D022 Al₃Nb, Ta substituting for Nb, substitution level 1/9; PBEsol; energy of substitution 0.42 eV
orthorhombic Sn₈CuAu (C222, No. 21); MACE-MPA-0 (machine-learned potential); formation energy -0.02 eV per atom
(100) monoclinic Mo₃Ti₂ surface (C2/m, No. 12), 12.7 Å slab; LDA; DOS within ~0.2 eV of EF 1.172 states/eV per atom
AuCuSn2 (P3m1), Pb substituting for Sn (site 3 of 6), 16.7% Pb; PBEsol; lattice parameter a 4.255 Å; unit cell dimension c 15.80 Å; doped-site bond distance d_avg, averaged over the 6 nearest neighbours 2.812 Å; per-atom volume change ΔV/V0 1.616 %
Hg₃Li, (0001) thin film, t ≈ 7 Å, outermost Hg atoms replaced with Zn; r2SCAN (remark: doubtful); DOS within ~0.2 eV of EF 0.434 states/eV per atom
cubic SnMg₄SiO₈ (F-43m, No. 216); r2SCAN; V/N 10.3 Å³ per atom
tetragonal Al₃Ru₂ (I4/mmm, No. 139), Pb substituting for Al (next to 9 Al and 5 Ru), substitution level 1/15; PET-OMat-S (machine-learned potential); energy of substitution 2.85 eV
(110) tetragonal HgRu₂Si surface (P4/mmm, No. 123), 8.3 Å slab; PET-OMat-S (machine-learned potential); surface energy γ 1.41 J/m^2
(100) orthorhombic Zr₃ScSi₄ surface (Imm2, No. 44), 7.6 Å slab; PBE; DOS within ~0.2 eV of EF 0.681 states/eV per atom
monoclinic Sn₂Sb₂SeTe₄ (Cm, No. 8); PBEsol; formation energy -0.18 eV per atom
(10-10) δ′-NbN surface, 10.3 Å slab; PBE; surface energy γ 2.21 J/m^2
(10-10) trigonal Ga₆AsP₂Sb₃ surface (P31m, No. 157), 18.7 Å slab; LDA; CBM depth below vacuum 4.45 eV
(010) orthorhombic HfPbS₃ surface (Pnma, No. 62), 7.6 Å slab; PBE; surface energy γ 0.40 J/m^2
petříčekite (CuSe₂), (010) facet, 18.7 Å slab; PBEsol; DOS within ~0.2 eV of EF 0.523 states/eV per atom
orthorhombic GeS (Pnma), sheet, 1 layer; vdW-DF-C09 (remark: doubtful: it relaxed to a cell whose proportions differ from the given one's by over 8%); me* 0.18 mₑ
(0001) 2H-Si surface, 9.5 Å thick hydrogen-passivated film; PBEsol; E_vac − E_VBM 4.61 eV